Task: estimate the r2SCAN meta-GGA result for boron subphosphide (B6P) (R-3m) (remark: without LO-TO splitting).
Answer: highest Γ-point phonon frequency 1061 1/cm

Q: What does r2SCAN meta-GGA give for Y3AlO6 (R-3) (remark: without LO-TO splitting)?
A: The highest Γ-point phonon frequency is 637 1/cm.

Task: estimate the r2SCAN meta-GGA result for Bi3TaO7 (C222_1) (remark: has imaginary modes; without LO-TO splitting).
Answer: highest Γ-point phonon frequency 858 1/cm

Q: What does r²SCAN+U give for NiGaAlO4 (Imma) (remark: without LO-TO splitting)?
A: The highest Γ-point phonon frequency is 750 1/cm.